Calculated properties

Calculations on V(O)-H(i) in corundum (Al2O3) (charge -3) with DFT-r2SCAN (remark: leaves out electrons in basins with no nucleus) yield a Bader charge of O (one atom 3.9 Å from the defect's centre) of -1.65 e and a Bader charge of O (one atom 5.6 Å from the defect's centre) of -1.66 e.

With DFT-r2SCAN, we obtain for the Sr(Ga) defect in β-Ga2O3 in C2/m, no. 12 (charge -1, on the Ga site with 6 O at 1.94 to 2.07 Å, atom: O with 2 Ga at 1.78 Å and 1 Sr at 2.26 Å, 2.3 Å from the defect) a Bader charge of O (ground state) of -1.34 e and a change in the Bader charge of O (from the perfect crystal) of -0.04 e.

With r2SCAN on r2SCAN+rVV10 geometries, we obtain for an O atom (in C5O5W; bonded to C; O-C 1.15 Å; one of 3 alike) of reacted W(CO)6 (split into C5O5W (on Mo and O) and CO (on Mo)) on Mo(110), with half a layer of O in threefold hollows (2×1) (coverage 0.89 per nm²) (remark: other products may be lower) a Bader charge of O (ground state) of -1.14 e, a Bader charge of O (with the core hole, counting its charge) of -0.73 e, an adsorbate's gain of Bader electrons with the core hole (which overstates the charge transfer) of 0.69 and a range of the initial-state O 1s shifts over the like atoms (highest less lowest) of 0.48 eV.

Calculations on an O atom (bonded to N, and to Si of the surface) of intact adsorbed NO on bare CoSi2(111) slab whose topmost trilayer is Si–Co–Si (coverage 0.91 per nm²) with r2SCAN on r2SCAN+rVV10 geometries yield a Bader charge of O (ground state) of -0.92 e, a Bader charge of O (with the core hole, counting its charge) of -0.59 e and an adsorbate's gain of Bader electrons with the core hole (which overstates the charge transfer) of 0.60.

With r2SCAN on r2SCAN+rVV10 geometries, we obtain for a surface O atom (bonded to H and Si, and to B of the adsorbate; donating an H bond to O; 0.1 Å below the adsorbate-free surface's top heavy atom) beside intact adsorbed BBr3 on hydroxylated α-cristobalite SiO2(101) (single silanols, 4.9 OH/nm²) (coverage 0.61 per nm²) a Bader charge of O (ground state) of -1.57 e and a Bader charge of O (with the core hole, counting its charge) of -1.02 e.

Calculations on Ga on Zn's site next to Li on Zn's site in InGaZnO4 in P2/m (Ga and Zn ordered in rows, charge 0, atom: O with 2 Ga at 1.87 to 2.04 Å, 1 Zn at 1.96 Å and 1 Li at 1.97 Å, 2.0 Å from the defect) with DFT-r2SCAN yield a Bader charge of O (ground state) of -1.32 e and a change in the Bader charge of O (from the perfect crystal) of -0.02 e.

Calculations on N(i)-N(i) in monoclinic HfO2 (charge +2, on the O site with 3 Hf at 2.04 to 2.14 Å) with DFT-r2SCAN yield a Bader charge of O (one atom 2.8 Å from the defect's centre) of -1.36 e, a Bader charge of O (mean over 2 atoms 2.9 Å from the defect's centre, the lower in value of 2 sorts there) of -1.35 e, a Bader charge of O (one atom 2.9 Å from the defect's centre, the higher in value of 2 sorts there) of -1.27 e, a Bader charge of Hf (one atom 3.2 Å from the defect's centre) of 2.65 e, a Bader charge of O (one atom 3.2 Å from the defect's centre) of -1.28 e and a Bader charge of O (one atom 3.6 Å from the defect's centre) of -1.35 e.

With r2SCAN on r2SCAN+rVV10 geometries, we obtain for a surface O atom (bonded to 3 Sn, and to Mo of the adsorbate; 1.5 Å below the adsorbate-free surface's top heavy atom) beside the adsorbed product of the step MoO2Cl2 → MoO2Cl* + Cl* on pristine (110) facet of rutile-type SnO2 (coverage 0.78 per nm²) (remark: the product may have lower forms) a Bader charge of O (ground state) of -1.31 e and a Bader charge of O (with the core hole, counting its charge) of -0.82 e.

With DFT-r2SCAN, we obtain for the O(i) defect in C-type Y2O3 (charge +2) a Bader charge of O (one atom 3.1 Å from the defect's centre) of -1.46 e, a Bader charge of O (one atom 3.2 Å from the defect's centre) of -1.46 e, a Bader charge of O (one atom 3.3 Å from the defect's centre) of -1.47 e, a Bader charge of Y (one atom 3.4 Å from the defect's centre) of 2.20 e, a Bader charge of O (mean over 2 atoms 3.5 Å from the defect's centre) of -1.46 e and a Bader charge of O (one atom 3.6 Å from the defect's centre) of -1.47 e.

With DFT-r2SCAN, we obtain for the S(O) defect in cubic In2O3 (charge +2) a Bader charge of O (one atom 1.7 Å from the defect's centre) of -1.18 e, a Bader charge of In (one atom 2.4 Å from the defect's centre) of 1.79 e, a Bader charge of In (mean over 2 atoms 2.6 Å from the defect's centre) of 1.88 e, a Bader charge of O (mean over 3 atoms 3.0 Å from the defect's centre) of -1.28 e, a Bader charge of In (one atom 3.3 Å from the defect's centre, the lower in value of 2 sorts there) of 1.87 e and a Bader charge of In (one atom 3.3 Å from the defect's centre, the higher in value of 2 sorts there) of 1.94 e.

With r2SCAN on r2SCAN+rVV10 geometries, we obtain for a surface O atom (bonded to Si, and to Zr of the adsorbate; 0.1 Å above the adsorbate-free surface's top heavy atom) beside reacted Zr(NMe2)4 (turned into C8H26N4Zr (with H2 from the slab, on O)) on 4H-SiC(0001), with one OH on each top Si atom (coverage 1.02 per nm²) (remark: an idealized termination; other products may be lower) a Bader charge of O (ground state) of -1.48 e and a Bader charge of O (with the core hole, counting its charge) of -0.87 e.

With r2SCAN on r2SCAN+rVV10 geometries, we obtain for an O atom (in C8H11O2Si; bonded to C and Si; one of 2 alike) of the adsorbed product of the step Si-H* + SiPh(OMe)3 → Si-SiPh(OMe)2* + MeOH on H-terminated Si(100)-(2×1) (one H per dimer atom) (coverage 0.85 per nm²) (remark: the product may have lower forms) a Bader charge of O (ground state) of -1.40 e, a Bader charge of O (with the core hole, counting its charge) of -0.80 e and an adsorbate's gain of Bader electrons with the core hole (which overstates the charge transfer) of 0.52.

With DFT-r2SCAN, we obtain for Ge(Si)-O(N) in beta-Si3N4 (charge -1, on the N site with 3 Si at 1.73 Å, atom: O with 2 Si at 1.63 to 1.64 Å, part of the defect) a Bader charge of O (ground state) of -1.64 e.

Calculations on an O atom (bonded to N) of intact adsorbed N2O on clean Rh(111) surface (coverage 1.01 per nm²) with r2SCAN on r2SCAN+rVV10 geometries (remark: at best metastable, as a reacted form is lower) yield a Bader charge of O (ground state) of -0.42 e, a Bader charge of O (with the core hole, counting its charge) of -0.43 e and an adsorbate's gain of Bader electrons with the core hole (which overstates the charge transfer) of 0.91.

Calculations on a surface O atom (bonded to Ir, and to S of the adsorbate; 0.8 Å above the adsorbate-free surface's top heavy atom) beside intact adsorbed SO2 on (111) surface of iridium with 25% of its fcc hollows occupied by oxygen in a 2×2 superstructure (coverage 0.98 per nm²) with r2SCAN on r2SCAN+rVV10 geometries (remark: a bond of the surface opens) yield a Bader charge of O (ground state) of -1.17 e and a Bader charge of O (with the core hole, counting its charge) of -0.74 e.

With DFT-r2SCAN, we obtain for H(i)-O(i) in HfZrO4 in Pc, no. 7 (polar orthorhombic phase, Hf and Zr in alternate (001) planes, charge -3, atom: O with 3 Zr at 2.06 to 2.83 Å, 1 Hf at 2.08 Å and 5 O at 2.31 to 2.61 Å, part of the defect) a Bader charge of O (ground state) of -1.25 e.

Calculations on a surface O atom (bonded to 4 Zr; 2.0 Å below the surface's top heavy atom; one of 4 alike) of pristine (001) facet of m-ZrO2 with r2SCAN on r2SCAN+rVV10 geometries (remark: the surface is metastable, as it has a lower form) yield a Bader charge of O (ground state) of -1.36 e and a Bader charge of O (with the core hole, counting its charge) of -0.84 e.

With r2SCAN on r2SCAN+rVV10 geometries, we obtain for an O atom (bonded to H and C; accepting an H bond from O, donating an H bond to O) of intact adsorbed hexafluoroacetylacetone (enol) on O/TiN(111) (1 ML in bulk-continuation N sites, 1/3 of the O present as OH) (coverage 1.08 per nm²) (remark: an idealized termination; a bond of the surface opens) a Bader charge of O (ground state) of -1.22 e, a Bader charge of O (with the core hole, counting its charge) of -0.76 e and an adsorbate's gain of Bader electrons with the core hole (which overstates the charge transfer) of 0.47.

With DFT-r2SCAN, we obtain for the W(Ti) defect in tetragonal SrTiO3 (charge +2) a Bader charge of O (mean over 6 atoms 1.9 Å from the defect's centre) of -1.26 e, a Bader charge of Sr (mean over 6 atoms 3.4 Å from the defect's centre) of 1.64 e, a Bader charge of Sr (mean over 2 atoms 3.5 Å from the defect's centre) of 1.64 e, a Bader charge of Ti (one atom 4.0 Å from the defect's centre) of 2.30 e, a Bader charge of O (mean over 2 atoms 4.3 Å from the defect's centre) of -1.29 e and a Bader charge of Ti (one atom 5.5 Å from the defect's centre) of 2.30 e.

Calculations on a surface O atom (bonded to Ti, and to Ti of the adsorbate; accepting an H bond from O; 0.3 Å below the adsorbate-free surface's top heavy atom) beside the adsorbed product of the step O-H* + O-Ti(NMe2)3* → (O)2Ti(NMe2)2* + HNMe2 (earlier: Ti(NMe2)4 binds at O-H and loses NMe2 as HNMe2) on OH-terminated anatase TiO2(001) (4.7 terminal OH nm⁻²) (coverage 0.78 per nm²) with r2SCAN on r2SCAN+rVV10 geometries (remark: the real surface's full reconstruction is left out; the product may have lower forms) yield a Bader charge of O (ground state) of -1.17 e and a Bader charge of O (with the core hole, counting its charge) of -0.74 e.

With DFT-r2SCAN, we obtain for O(N)-V(Al) in w-AlN (charge -2, atom: O with 3 Al at 1.81 to 1.82 Å, part of the defect) a Bader charge of O (ground state) of -1.69 e.

With DFT-r2SCAN, we obtain for the Al(Ge) defect in rutile GeO2 (charge -1) a Bader charge of O (mean over 6 atoms 1.9 Å from the defect's centre) of -1.38 e, a Bader charge of Ge (mean over 2 atoms 2.8 Å from the defect's centre) of 2.58 e, a Bader charge of O (mean over 4 atoms 3.4 Å from the defect's centre) of -1.29 e and a Bader charge of Ge (mean over 3 atoms 3.4 Å from the defect's centre) of 2.58 e.

With DFT-r2SCAN, we obtain for a vacancy of O next to a vacancy of Si in ZrSiO4 in I41/amd (charge -2) a Bader charge of O (one atom 2.0 Å from the defect's centre) of -1.16 e, a Bader charge of O (mean over 2 atoms 2.2 Å from the defect's centre) of -1.18 e, a Bader charge of Zr (one atom 2.6 Å from the defect's centre) of 2.68 e, a Bader charge of O (mean over 2 atoms 3.0 Å from the defect's centre) of -1.49 e, a Bader charge of Zr (one atom 3.0 Å from the defect's centre) of 2.70 e and a Bader charge of O (mean over 3 atoms 3.1 Å from the defect's centre) of -1.49 e.

Calculations on an O atom (bonded to C and Al, and to Ru of the surface) of intact adsorbed AlMe2(OiPr) on clean Ru(0001) surface (coverage 0.99 per nm²) with r2SCAN on r2SCAN+rVV10 geometries (remark: at best metastable, as a reacted form is lower) yield a Bader charge of O (ground state) of -1.32 e, a Bader charge of O (with the core hole, counting its charge) of -0.81 e and an adsorbate's gain of Bader electrons with the core hole (which overstates the charge transfer) of 0.51.